Calculated properties

Crystal & Space group & System & Theory & Result \\
\hline
CdI2-type titanium ditelluride & - & -2% equibiaxial strain in (11-20) & rVV10 & density of states within about 0.2 eV of the Fermi energy 0.517 states/eV per atom; mean Fermi speed 3.823 10⁵ m/s; E_strained − E_unstrained 5.646 meV atom⁻¹; mean in-plane stress σ_∥ (positive = tensile) -1.579 GPa \\
CaIrGa6 & P4/mmm, tetragonal & - & MS-PBEl & density of states within about 0.2 eV of the Fermi energy 0.334 states/eV per atom \\